Computed values

zinc-blende InP (F-43m), S on P's site next to a vacancy of P, charge +1, spin 1/2, about C1 symmetry, nucleus: P with 4 In at 2.54 to 2.58 Å, 6.43 Å from the atom with the most spin; DD-PBE0 on HSE06 geometries (remark: this charge is never the stable one; the isotropic part lacks core polarization); ³¹P Fermi contact hyperfine constant 127 MHz; b(³¹P) (A∥ = a + 2b) 15.4 MHz